Q: What does HSE06-D3(BJ) on r2SCAN+rVV10 geometries give for a free-standing h-BN monolayer with one NO molecule on it and a four-atom pore (one N and its three neighbours removed) whose 6 edge atoms are replaced by O (in its physisorption well on the way in)?
A: The total magnetization is 1 μ_B and the theoretical E_gap(Γ) for a sheet supercell of 68 atoms is 2.89 eV.

Q: What does HSE06 on r2SCAN geometries give for an In atom (bonded to 5 O; to 6 O without the defect; 2.70 Å from the defect) at interstitial H (charge +1; as a hydroxyl; nearest metals Zn at 2.4 Å, Zn at 2.5 Å, Zn at 2.6 Å, Ga at 2.6 Å and In at 2.6 Å) in InGaZnO₄ quenched into the amorphous state at 270 K ps⁻¹ (remark: such values missed their lab check, which had only other elements; a learned potential made the glass)?
A: The C_Q(¹¹⁵In) is -218 MHz.

Task: estimate the DFT-PBEsol result for the (11-22)[1-100] symmetric tilt grain boundary in hcp Zr (remark: not checked against measurements; a lower structure may exist; the work of separation may be too high; the boundary is a wide layer).
Answer: work of separation (W_sep) 3.59 J/m2

Q: What does r2SCAN+rVV10 give for an inhibitor layer of diethyl sulfide (bound by Et2S → C2H5S* + C2H5*) on clean (0001) surface of ruthenium (1.57 nm² periodic slab model) (remark: this method missed its lab check on layers' densities and losses; this form may be reached only by further steps)?
A: The saturation coverage θ_sat (filled until no sites remain or further molecules gain over 1.7 eV less than the first) is 2.5 molecules per nm².

Task: estimate the ωB97X-D3(BJ) result for gaseous ReOCl2 (name: dichlorooxorhenium).
Answer: Hirshfeld charge q(Re) 0.42 e, Hirshfeld charge q(O) -0.21 e, Hirshfeld atomic charge of each Cl -0.11 e, Hirshfeld spin density on Re 0.85, Hirshfeld spin density on O -0.04 and per-atom Cl Hirshfeld spin population 0.09

Task: estimate the RPBE//r2SCAN+rVV10 result for the reaction H2(g) + Cl* → H* + HCl(g) (exchange with a surface group; the two bonds swap partners) at a surface Si atom that is rebonded to a step on Cl-covered Si(001)-2×1 with rebonded SB steps (4.73 nm² cell) (remark: not checked against measurements).
Answer: adsorption energy before reaction (negative if bound) 0.13 eV, energy of the separated products relative to the separated reactants 0.53 eV and reaction energy excluding product desorption (separated reactants to adsorbed products) 1.23 eV

Task: estimate the PBEsol on HSE06 geometries result for a substitutional iron impurity at the hafnium site (Fe_Hf) in m-hafnium oxide (charge +1, spin 5/2, about C1 symmetry, nucleus: O with 1 Fe at 1.87 Å and 2 Hf at 2.09 to 2.10 Å, 1.87 Å from the atom with the most spin) (remark: not a gapped ground state in this method).
Answer: isotropic ¹⁷O HFCC -2.65 MHz, axial component of the ¹⁷O hyperfine tensor, (A∥ − A_iso)/2 2.48 MHz, oxygen-17 quadrupole coupling constant (QCC) -3.92 MHz and atomic spin population (Voronoi partitioning) 0.100 electrons

Q: What does PBEsol ΔSCF on HSE06 geometries give for a Si atom (bonded to 3 Si at 2.36 to 2.51 Å; 2.1 Å from the defect's centre; 4.4 Å into the Si from the interface) at a Si vacancy (charge 0; 4.8 Å into the Si from the interface) in a stack of SiO₂/Si(110) stack (remark: atoms' shifts narrowly missed their lab check; one small model of the interface; the frozen core made Si's shifts 12% too large in test molecules)?
A: The Si 2p binding energy shift with respect to the average in the interior of defect-free silicon is 0.19 eV, the Si 2p binding energy shift due to initial-state effects, relative to the line averaged over the silicon interior before the defect is introduced is 0.60 eV and the screening contribution to the Si 2p binding-energy shift with respect to the average inside the silicon without the defect is -0.41 eV.

Task: estimate the DFT-HSE06 result for an O vacancy near the interface of amorphous Al2O3 on bixbyite In2O3(001) (0.1 Å into the amorphous Al2O3 from interface 1, at a site bonded to 2 Al + 2 In) (remark: one site in one model; a nearby site is lower; a lower state of another sort isn't counted; includes a wider rearrangement of the stack; not converged with the cell's size; a lower structure may be missing; this method missed its lab check).
Answer: U_eff (q = +1) -0.32 eV

Q: What does r2SCAN + defect scattering theory give for a substitutional tungsten atom (W_Ta) in cubic Ta (tantalum) [Im-3m, #229]?
A: The residual resistivity increase per at.% of defects, dilute limit is 0.582 μΩ cm per at.%.

Task: estimate the DFT-r2SCAN result for an O atom (bonded to 4 In; 2.97 Å from the defect) at interstitial H (charge -1; as a hydroxyl; nearest metals Zn at 2.5 Å, In at 2.6 Å, In at 2.7 Å, In at 3.4 Å and In at 3.6 Å) in a-InGaZnO (In:Ga:Zn = 10:1:1) (remark: such values missed their lab check; a learned potential made the glass; it may ionize in a larger cell; metals trap two of the electrons, and in HSE06 such forms are almost never as stable as charge +1; includes a lasting rearrangement of the glass).
Answer: ¹⁷O C_Q -2.39 MHz and quadrupolar asymmetry parameter ηQ 0.30

Q: What does TASK on r2SCAN+rVV10 geometries give for WS₂ (2H polytype, P63/mmc) containing 5.7×10²⁰ Br atoms per cm³ on 1.56% of its S lattice sites (layered bulk crystal, periodic neutral dopants, pristine r2SCAN+rVV10 cell, no SOC) (remark: not checked against measurements; its carriers are neither clearly free nor bound; the conduction band edge is ill-defined)?
A: The shift on doping of the fourth-lowest level into which the conduction band edge splits (majority spin) is 0.035 eV, the spectral weight of the fourth-lowest level into which the conduction band edge splits (majority spin) is 11 %, the shift on doping of the fifth-lowest level into which the conduction band edge splits (majority spin) is 0.132 eV and the spectral weight of the fifth-lowest level into which the conduction band edge splits (majority spin) is 11 %.

Q: What does r2SCAN+rVV10 give for free-standing 2H-MoSe₂ monolayer with Pd at the Mo site (remark: a lower bound, as the guest's own compounds aren't counted; not checked against measurements)?
A: The neutral defect formation energy (Mo-rich, Pd from fcc Pd) is 3.99 eV and the neutral defect formation energy (Se-rich, Pd from fcc Pd) is 1.95 eV.

Task: estimate the PBEsol + non-self-consistent spin-orbit coupling on rescaled r2SCAN geometries result for a free-standing 0.95 nm diameter [10-10] nanowire of hexagonal Os (osmium) [P6₃/mmc, #194] (24 atoms per unit cell, T = 300 K, transport along the wire axis) (remark: not checked against measurements; functionals differ widely on its moments; run without spin, though it may be magnetic).
Answer: conductance in the ballistic limit (Fermi energy shifted by -0.2 eV) 4.46 G₀, conductance in the ballistic limit (Fermi energy shifted by -0.1 eV) 4.98 G₀, conductance in the ballistic limit (Fermi energy shifted by +0.1 eV) 4.68 G₀ and conductance in the ballistic limit (Fermi energy shifted by +0.2 eV) 4.56 G₀

Q: What does TASK give for an N vacancy near the interface of SiO₂ on Si₃N₄ (site in the amorphous SiO₂ film, 1.1 Å off interface 1, CN = 3 (Si)) (remark: one site in one model; shallow levels aren't counted; the defect moves or rebonds away from this site; probably a metastable form)?
A: The stable defect charge at EF − EV = 0, with EV that of a-Si₃N₄ is 1 e and the stable charge state at the CBM of amorphous Si₃N₄ is -1 e.

Q: What does ωB97M-V without VV10//ωB97X-D3(BJ) give for gaseous Zr(OEt)4 (name: tetraethoxozirconium)?
A: The molecular dipole moment is 0.08 D.

Task: estimate the ωB97M-V/SMD//B3LYP-D4 result for aqueous Ge–Si scission in a GeH₂(SiH₃)-SiH₃ cluster used to model SiGe (H2O as the attacking species, F⁻ as the assisting anion) (3 more waters included explicitly, 1 mol dm⁻³ etchant, proceeds directly with no adduct) (remark: this method missed its lab check; the change with temperature is unreliable; rough, as its top isn't a saddle; ωB97M-V's barriers for Ge and SiGe are far above those from measured etch rates).
Answer: Gibbs free energy barrier at 80 °C (largest rise from the reactants or any preceding minimum) 183.8 kJ mol⁻¹ and log₁₀(k_TST/s⁻¹) per bond (80 °C, [etchant] = 1 M) -14.3

Task: estimate the r2SCAN+rVV10 result for an antiparallel bilayer of HfSe2 on ZrSe2 with its upper layer shifted 7/12 of the cell's long diagonal from AbC CbA stacking (sites lettered from the bottom, anions in capitals, strained to a common lattice, AbC AcB is at 1/3) (remark: not checked against measurements).
Answer: stacking energy with respect to AbC AcB 9.17 meV per unit cell, spacing of the atomic planes bounding the van der Waals gap 3.231 angstrom and electrostatic potential step Δφ across the slab (vacuum above minus below) -14.9 mV

Q: What does a mean-field microkinetic model on rev-vdW-DF2 (worse than guessing on published processes) give for thermal ALD of Mo on Mo(110) from MoH2Cp2, then O2, then CH3OH (doses: 10 Pa for 2 s then 100 Pa for 10 s then 100 Pa for 10 s, with 5 s purges) (remark: this model missed its lab check; the model has no sink for the precursor's carbon, so any that stays limits growth; saturation is unsure, as dense layers rebuild the surface; rests on which adsorbates are assumed to crowd each other; the precursor may go on decomposing, so the real window may end far lower; the film may be impure; near this end, the cycles swing, perhaps falsely, and their mean is taken)?
A: The bottom of the ALD process temperature window, scan of 50–400 °C is 100 °C.

Task: estimate the harmonic transition-state theory on RPBE//rev-vdW-DF2 result for the reaction Co(iPr-dad)2* → Co(CH3CH(CH3)NCHCNCH(CH3)CH3)(iPr-dad)* + H* on Co/Si-terminated CoSi(100) (iPr-dad: 1,4-diisopropyl-1,4-diazabutadiene) (remark: an adsorbed state has a lower form, perhaps behind a barrier; the reactant is unbound in this method, so this means little).
Answer: base-10 logarithm of the forward reaction rate constant in s⁻¹ at 200 °C 13.0, base-10 logarithm of the forward reaction rate constant in s⁻¹ at 300 °C 13.1 and base-10 logarithm of the forward reaction rate constant in s⁻¹ at 400 °C 13.1

Task: estimate the RPBE//rev-vdW-DF2 result for the surface reaction SiCl₂N(CH₃)₂(a) → N(CH₃)₂(a) + SiCl₂(a) over Si-terminated IrSi(011) (axes b < a < c).
Answer: activation energy from the adsorbed reactant 0.48 eV

Q: What does rev-vdW-DF2//r2SCAN+rVV10 give for N-adsorbed NiAl(110) (θ = 13.0 N/nm², initially adsorbate-free surface) (in-plane supercell area: 0.92 nm2) (remark: a rebuilt layer, which a real surface needn't reach; r2SCAN+rVV10 missed its lab check on level shifts)?
A: The φ is 4.54 eV and the work function change upon surface modification is -0.34 eV.

Q: What does HSE06 + transition-state theory with r2SCAN prefactors give for H at an interstitial site in a-Ga₂O₃ (simulation cell of 180 atoms, sample ID 4) (remark: a learned potential made the glass; the activation energy is too high, to judge by measurements)?
A: The Ea of defect diffusion in charge state +1, 100–400 °C is 1.10 eV and the log₁₀(D₀ / cm² s⁻¹) for charge state +1, 100–400 °C is -2.3.

Q: What does transition-state theory on optB88-vdW//r2SCAN+rVV10 give for the reaction Ru(tmm)(CO)3 → Ru(tmm)(CO)2* + CO (Ru(tmm)(CO)3 = tricarbonyl(trimethylenemethane)ruthenium) at a full inhibitor layer of trimethoxy(propyl)silane (bound by Si(nPr)(OMe)3 + H* → SiC5H13O2* + CH4O; 2.8 per nm²) on amorphous SiO2 with 4.1 OH per nm² (1.45 nm² cell, gas at 10 Pa) (remark: not checked against measurements; a structure isn't fully relaxed; from a constrained structure, not a true saddle; one patch of a glass that a learned potential made; the final products' energy is unknown; the slab has a lower form; with estimated vibrations)?
A: The common logarithm of the net per-site reaction rate in s⁻¹ at 150 °C, competition from other reactions ignored is -72.1, the common logarithm of the net per-site reaction rate in s⁻¹ at 250 °C, competition from other reactions ignored is -58.6 and the common logarithm of the net per-site reaction rate in s⁻¹ at 350 °C, competition from other reactions ignored is -49.5.

Q: What does RPBE//rev-vdW-DF2 give for the CH₃NH₂* fragmentation step giving CH₃* + NH₂* on an Cu(111) slab?
A: The activation energy from the adsorbed reactant is 2.38 eV and the ETS − E(gas-phase reactant) is 2.18 eV.

Q: What does LAK ΔSCF on r2SCAN geometries give for an O atom (of a hydroxyl; neighbours Zn at 1.98 Å (which has 5 O), Zn at 1.99 Å (4 O); H at 0.973 Å; 0.97 Å from the defect) at interstitial H (charge -1; as a hydroxyl; nearest metals Zn at 2.2 Å, Zn at 2.4 Å, Zn at 2.4 Å, Ga at 2.6 Å and In at 2.9 Å) in amorphous In-Ga-Zn oxide (In:Ga:Zn = 1:1:4) (remark: a learned potential made the glass; it may ionize in a larger cell; metals trap two of the electrons, and in HSE06 such forms are almost never as stable as charge +1; without the cell's charged background, about 0.2 eV higher per unit of positive charge)?
A: The O 1s binding energy relative to the average for oxygen in the defect-free film is 1.02 eV.

Task: estimate the r2SCAN+rVV10 result for perovskite SrTiO₃ with 2 Ti replaced by Hf in a supercell of 8 formula units (one quasi-random cell, stress-free, space group Cc) (remark: not checked against measurements; functionals give different space groups).
Answer: normalized projection of the VBM onto O atoms 0.98, normalized projection of the CBM onto Ti atoms 0.90 and normalized projection of the CBM onto O atoms 0.07

Task: estimate the HSE06 on r2SCAN geometries result for an In atom (bonded to 6 O; to 5 O without the defect; 4.00 Å from the defect) at an O vacancy holding two H (charge 0; as two H on metals; the missing O was bonded to 3 In; nearest metals In at 2.0 Å, In at 2.2 Å, In at 2.3 Å, Ga at 3.0 Å and Zn at 3.1 Å) in a-InGaZnO (In:Ga:Zn = 4:2:3) (remark: such values missed their lab check, which had only other elements; a learned potential made the glass).
Answer: C_Q(¹¹⁵In) -298 MHz

Task: estimate the r2SCAN+rVV10 result for the perovskite polymorph of CaTiO₃ (Pm phase, (001) thin film with -1% in-plane biaxial strain, axes apc ≤ bpc) (remark: not checked against measurements).
Answer: length of lattice vector a 3.771 angstrom, lattice parameter b 3.771 angstrom, lattice parameter c 3.843 angstrom, volume per formula unit 54.63 Å3, mean octahedron–anion–octahedron bond angle 153.9 degrees and maximum lattice angle deviation from 90° 0.9 degrees

Task: estimate the DD-PBE0 on HSE06 geometries result for a substitutional cobalt impurity at the silicon site (Co_Si) in 4H-silicon carbide (4H polytype, charge -2, spin 3/2, on the hexagonal site of Si, about C3v symmetry, nucleus: Si with 4 C at 1.82 to 1.91 Å, 3.07 Å from the atom with the most spin, mean of 3 alike) (remark: the isotropic part lacks core polarization).
Answer: A_iso(²⁹Si) -4.16 MHz and anisotropic ²⁹Si hyperfine constant b (A∥ = a + 2b) -0.51 MHz

Task: estimate the PBE0-D3(BJ) on r2SCAN+rVV10 geometries result for the reaction B-C + H2 → B-H + H-C of one molecule with one B-C bond in amorphous Si₂₈B₂₄N₅₄C₈H₁₀ cell representing SiBCN with 8 at.% H (cleavage of one 1.64 Å bond selected for a low-lying TS, attacked B coordinated to 1 N and 2 C, departing C to 2 B and 2 Si at 91°, 117° and 121° relative to the cleaved bond) (remark: the glass is a bond-switching model; this glass's gap and easiest reactions may be those of defects).
Answer: theoretical Eg(Γ) before the molecule arrives 3.82 eV, theoretical Γ-point electronic gap of the cell in the initial state (molecule in place, not yet reacted) 3.82 eV, theoretical HOMO–LUMO gap of the transition-state cell at Γ 3.81 eV and theoretical zone-centre energy gap of the cell at the product geometry 3.75 eV

Q: What does ωB97M-V/C-PCM//B3LYP-D4 give for the oxidation of the In–As bond in In(OH)₂(H₂O)-AsH₂ (a cluster model of InAs) by aqueous H₂O₂ in the presence of H₃O⁺ (3 extra explicit H2O, preassociated etchant at 1 mol/L, multistep oxidation) (remark: this method missed its lab check; probably too high, as this functional overestimates saddles with a long O-O bond; includes the metal's uptake of water; the metal may hold too few waters)?
A: The Gibbs energy of the first transition state relative to the separated reactants (As-O forms, O-O breaks and 2 H transfers, 25 °C) is 65.2 kJ/mol.